Simulation summary

| Compound | Symmetry | System | Method | Remark | E − E(Fmm2 order, 33% unlike pairs) [meV/atom] |
|---|---|---|---|---|---|
| Ca₈Pd₅AuZn₂ | Fmm2, no. 42 | ordering with Fmm2 symmetry, 50% of pairs unlike | HSE06 hybrid DFT | doubtful: it includes the strain energy of another functional's geometry | 14.32 |